Calculated properties

Crystal & Case & Functional & Remark & Mean electron mass [m_e] \\
\hline
GeSnSe4 & sheet, +3.2% biaxial strain in its plane & LDA & doubtful & 0.35 \\